First-principles data

r2SCAN+rVV10 predicts that Pt7Te (I4/mmm) (remark: the magnetic order is undecided) has a largest local moment of 0.37 μB, a saturation magnetization of 0.00 T, an absolute value of the spin polarization at EF of 0.00 % and a min(E_non-FM) − EFM of 0.0 meV per magnetic atom.
hybrid DFT (HSE06) gives Ba7Cu8PtSi16O48 (P1) (remark: the magnetic order is undecided) a largest local moment of 0.75 μB, a saturation magnetization of 0.02 T and a min(E_non-FM) − EFM of -3 meV per magnetic atom.
DFT (r2SCAN) gives FeCo4Ni5 (Cmmm) a largest local moment of 3.16 μB, a saturation magnetization of 1.52 T, an absolute value of the spin polarization at EF of 66 % and a min(E_non-FM) − EFM of 76 meV per magnetic atom.
DFT (r2SCAN) gives Co8Pt16BP3 (Pmm2) a largest local moment of 2.34 μB, a saturation magnetization of 0.55 T, an absolute value of the spin polarization at EF of 31 % and a min(E_non-FM) − EFM of 8 meV per magnetic atom.
DFT (r2SCAN) gives MnBeZn14Ge16As24P8 (P1) a largest local moment of 4.03 μB, a saturation magnetization of 0.00 T and a min(E_non-FM) − EFM of -3 meV per magnetic atom.
DFT (r2SCAN) predicts that CrPaO5 (Pbcm) has a largest local moment of 0.76 μB, a saturation magnetization of 0.00 T and a min(E_non-FM) − EFM of -2 meV per magnetic atom.
r2SCAN+U gives Ca2FeTaO6 (P21/c) a largest local moment of 4.03 μB, a saturation magnetization of 0.00 T and a min(E_non-FM) − EFM of -19 meV per magnetic atom.
DFT (r2SCAN) gives vanadium monosulfide (P1) a largest local moment of 2.01 μB, a saturation magnetization of 0.00 T and a min(E_non-FM) − EFM of -270 meV per magnetic atom.
DFT (r2SCAN) predicts that FeCo3 (Pm-3m) has a largest local moment of 2.92 μB, a saturation magnetization of 2.15 T, an absolute value of the spin polarization at EF of 54 % and a min(E_non-FM) − EFM of 191 meV per magnetic atom.
r2SCAN+rVV10 gives NaNi7Bi (P4/nmm) (remark: the magnetic order is undecided) a largest local moment of 0.88 μB, a saturation magnetization of 0.40 T, an absolute value of the spin polarization at EF of 61 % and a min(E_non-FM) − EFM of 0.0 meV per magnetic atom.
DFT (r2SCAN) predicts that Ti4Mn2CoSn (R-3m) has a largest local moment of 2.83 μB, a saturation magnetization of 0.24 T, an absolute value of the spin polarization at EF of 50 % and a min(E_non-FM) − EFM of 60 meV per magnetic atom.
DFT (r2SCAN) gives SrCa4Ni18 (R3m) (remark: the magnetic order is undecided) a largest local moment of 0.60 μB, a saturation magnetization of 0.28 T, an absolute value of the spin polarization at EF of 55 % and a min(E_non-FM) − EFM of 0.0 meV per magnetic atom.
r2SCAN+U gives W4O5(PO4)4 (P1) a largest local moment of 0.49 μB, a saturation magnetization of 0.06 T and a min(E_non-FM) − EFM of 1 meV per magnetic atom.
DFT (r2SCAN) predicts that K3IrO5 (P1) has a largest local moment of 0.61 μB, a saturation magnetization of 0.00 T and a min(E_non-FM) − EFM of -6 meV per magnetic atom.
hybrid DFT (HSE06) gives LuV2O6 (C2/m) a largest local moment of 0.72 μB and a saturation magnetization of 0.00 T.
DFT (r2SCAN) predicts that Cr23C6-type Fe23B6 has a largest local moment of 3.08 μB, a saturation magnetization of 2.21 T, an absolute value of the spin polarization at EF of 40 % and a min(E_non-FM) − EFM of 51 meV per magnetic atom. Experimentally, it has a saturation magnetisation of 1.7 T (298 K).